First-principles data

cubic perovskite KTaO3 was studied in a symmetry test for piezoelectricity, where its highest thin-film figure of merit for energy harvesting (e31,f²/ε) equals 0.0 GPa, its piezoelectric d coefficient for hydrostatic loading equals 0.0 pC/N, its largest shear piezoelectric strain constant equals 0.0 pC/N and its max. thickness-shear k² equals 0.0 %.
Within a symmetry test for piezoelectricity, hexagonal NaI in P63/mmc is found to have a highest thin-film figure of merit for energy harvesting (e31,f²/ε) of 0.0 GPa, a piezoelectric d coefficient for hydrostatic loading of 0.0 pC/N, a largest shear piezoelectric strain constant of 0.0 pC/N and a max. thickness-shear k² of 0.0 %.